{"formula": "CaAl2S4", "sg": "I-4", "xc": "DFT (r2SCAN)", "E_f [eV/atom]": -1.60}
{"formula": "NaHgPO₄", "sg": "Cmcm", "xc": "DFT (r2SCAN)", "E_f [eV/atom]": -1.86}